First-principles data

According to HSE06 hybrid DFT, Li6IrO6 (R-3) has a calculated least direct gap of 2.32 eV.
According to r2SCAN meta-GGA, LiMnSc4S8 (Cm) has an electron density of states mass of 1.6 m_e, an effective density of conduction states at 300 K of 5.1e+19 per cm³, a distance to the next conduction band of its spin of 1.52 eV, a distance to the conduction bottom of the other spin of 0.93 eV, a hole mass of 1.5 m_e and a hole density of states mass of 1.1 m_e.
At the r2SCAN meta-GGA level, Pd2RuTa (P4/mmm) shows an elastic constant (C11) of 368 GPa, an elastic constant (C12) of 224 GPa, an elastic constant (C13) of 179 GPa, an elastic constant (C33) of 383 GPa, an elastic constant (C44) of 146 GPa and an elastic constant (C66) of 166 GPa.
According to r2SCAN meta-GGA, BiInPd2 (Pbcm) has a permittivity at 633 nm (ε1) of -12 and a permittivity at 633 nm (ε2) of 14.
According to r2SCAN meta-GGA, Al3FeY2 (R-3m) has a nearest neighbours (Fe–Al) of 2.71 Å and a nearest neighbours (Y–Al) of 3.16 Å.
At the r2SCAN meta-GGA level, CoSn4Bi (C2/c) shows a mean Bader charge (Co) of -0.49 e, a mean Bader charge (Sn) of 0.12 e and a mean Bader charge (Bi) of 0.00 e.
At the r2SCAN+rVV10 shifted to the HSE06 gap level, PuAg2Br8 (C2/m) shows a calculated onset above band gap of 0.29 eV, an onset of direct absorption at 10 per μm of 1.98 eV and an efficiency of an ideal solar cell 0.5 μm thick by direct absorption of 23.4 %.
At the r2SCAN+rVV10 level, the 121Sb Mössbauer spectrum of NH4SbO2 (P21/c) shows an isomer shift against InSb (Sb) of -1.69 mm/s, a quadrupole coupling (Sb) of 17.84 mm/s, a field gradient Vzz (Sb) of -40.7 ×10²¹ V/m² and a field gradient's asymmetry (Sb) of 0.46.
At the r2SCAN meta-GGA level, Fe6TiP4 (P-6m2) shows a formation energy of -0.48 eV per atom.
According to r2SCAN meta-GGA, Mo6V5Nb (Immm) has a states at the Fermi level per eV per atom of its element (Nb 4d) of 0.36, a states at the Fermi level per eV per atom of its element (V 3d) of 0.58 and a states at the Fermi level per eV per atom of its element (Mo 4d) of 0.45.
At the r2SCAN meta-GGA level, Y3LaB24 (Pmmm) shows a volume of 9.9 Å³ per atom.
At the r2SCAN meta-GGA level, GaTaY (P4/nmm) shows a reflectance (450 nm) of 44 %, a reflectance (550 nm) of 50 %, a reflectance (633 nm) of 56 % and a reflectance (650 nm) of 57 %.
According to r2SCAN meta-GGA, MoRuGe (P-6m2) has a bulk modulus of 251 GPa.
At the r2SCAN+rVV10 level, C7H6AgClO3 (C2/c) shows an electrons per atom (filled shells, Ag 4d) of 9.8, a band centre from the valence band top (filled shells, Ag 4d) of -2.46 eV, an electrons per atom (filled shells, H 1s) of 0.6, a band centre from the valence band top (filled shells, H 1s) of -6.35 eV, an electrons per atom (filled shells, C 2p) of 2.7 and a band centre from the valence band top (filled shells, C 2p) of -4.92 eV.
At the r2SCAN+rVV10 level, C20H28CoN4O12 (P-1) shows a net magnetic moment of 0.05 μB per atom.
According to r2SCAN meta-GGA, SnPd9Fe2 (P4/mmm) has a mean Bader charge (Fe) of 0.85 e, a mean Bader charge (Pd) of -0.28 e and a mean Bader charge (Sn) of 0.87 e.
At the r2SCAN meta-GGA level, Ir2Lu3Ge3 (Cmcm) shows a formation energy of -0.98 eV per atom.
At the r2SCAN meta-GGA level, AlBiO3 (Pnma) shows a formation energy of -2.24 eV per atom.
At the r2SCAN+rVV10 shifted to the HSE06 gap level, GdFrSe2 (R-3m) shows a refractive index at 589 nm (across c) of 2.52 and a refractive index at 589 nm (along c) of 2.43.
At the r2SCAN+U level, Cu3(PO4)2 (P21/c) shows a mean Bader basin volume (Cu) of 10.0 Å³, a mean Bader basin volume (P) of 2.8 Å³ and a mean Bader basin volume (O) of 12.7 Å³.
According to r2SCAN meta-GGA, Mg5Sc6Ge (Cmmm) has a resistivity times mean free path along worst axis of 34.3 ×10⁻¹⁶ Ω m².
According to r2SCAN meta-GGA, InNbF6 (R-3m) has an electron density of states mass of 25 m_e, an effective density of conduction states at 300 K of 3.1e+21 per cm³, a distance to the next conduction band of 0.00 eV, a hole mass of 1.4 m_e, a hole density of states mass of 1.3 m_e and an effective density of valence states at 300 K of 3.7e+19 per cm³.
According to r2SCAN meta-GGA, Tl3(SO4)F (P-43m) has a mean Bader charge (Tl) of 0.83 e, a mean Bader charge (S) of 4.03 e, a mean Bader charge (O) of -1.43 e and a mean Bader charge (F) of -0.82 e.
According to r2SCAN+rVV10, BiPtTi (R-3m) has a formation energy of -0.58 eV per atom.